Calculated properties

hydroxylated m-ZrO2(-111) slab with 4.5 bridge-bonded OH per nm² of surface, surface Zr atom (bonded to 6 O, and to O of the adsorbate; 1.5 Å below the adsorbate-free surface's top heavy atom; one of 2 alike) beside intact adsorbed Hf(OMe)4, coverage = 0.75/nm2 | r2SCAN ΔSCF on r2SCAN+rVV10 geometries (remark: its lab check passed, but had no case like this; its calibration, in a metal, may not carry over; a bond of the surface opens; less sure for a transition metal in a compound) | Zr 3d5/2 BE (vs. E_vac of the adsorbate-free surface, one-point calibration to experiment) 186.10 eV